DFT results

Formula	Symmetry	System	Functional	Remark	²⁹Si a_iso [MHz]	²⁹Si anisotropic hyperfine parameter b (with A∥ = a + 2b) [MHz]
diamond cubic Si	Fd-3m	Au on Si's site next to interstitial vanadium (V, which isn't a vacancy), charge -1, spin 3/2, about C3v symmetry, nucleus: Si with 3 Si at 2.34 to 2.35 Å, 1 Au at 2.46 Å and 1 V at 2.72 Å, 2.72 Å from the atom with the most spin, mean of 3 alike	DD-PBE0 on HSE06 geometries	sensitive to the k-mesh; the isotropic part lacks core polarization	19.8	1.95
β-silicon nitride	-	substitutional Ag on the Si site, charge -1, spin 1, about Cs symmetry, nucleus: Si with 4 N at 1.69 to 1.74 Å, 3.19 Å from the atom with the most spin, mean of 2 alike	HSE06	the isotropic part lacks core polarization	6.50	-0.82
4H-silicon carbide	P63mc	complex of substitutional Sc on the Si site and a missing C atom, 4H polytype, charge 0, spin 1/2, on the hexagonal site of C and the quasi-cubic site of Si, about Cs symmetry, nucleus: Si with 3 C at 1.85 to 1.90 Å, 3.23 Å from the atom with the most spin, mean of 2 alike	HSE06	the isotropic part lacks core polarization	-38.7	-7.70
low quartz (silicon dioxide)	-	complex of substitutional Zr on the Si site and the O self-interstitial, charge -1, spin 1/2, about C1 symmetry, nucleus: Si with 5 O at 1.66 to 1.79 Å, 1.79 Å from the atom with the most spin	r2SCAN on HSE06 geometries	the isotropic part lacks core polarization	37.2	-1.13